Computed values

- La2YSb3 (P-3m1): r2SCAN+rVV10 elastic stiffness constant C11 104 GPa, elastic stiffness constant C12 30.6 GPa, elastic stiffness constant C13 44.5 GPa, elastic stiffness constant C33 90.6 GPa, elastic stiffness constant C44 50.3 GPa, elastic stiffness constant C14 19.5 GPa
- monoclinic CuAg2F4 (C2/m, No. 12): DFT-r2SCAN elastic stiffness constant C44 4.7 GPa, elastic stiffness constant C55 6.0 GPa, elastic stiffness constant C66 14.7 GPa, elastic stiffness constant C15 12.4 GPa, elastic stiffness constant C25 4.9 GPa, elastic stiffness constant C35 16.1 GPa